Computed values

According to DFT-r2SCAN, a neutral B vacancy in YB2C in Pbam (Wyckoff site 4h, x = 0.15, y = 0.47, z = 0.5, boron-rich growth) has a formation energy of 2.0 eV.